compound, space group, functional, E_b (hydrogenic donor) [meV], hydrogenic donor radius [angstrom], static dielectric constant for point-charge screening
Sr4NaO4F, I4/m, DFT (PBEsol), 32.54, 13.9, 15.6